First-principles data

[r2SCAN] Co2Ni2Cu (space group I4/mmm, No. 139): cell volume per atom = 10.8 Å3/atom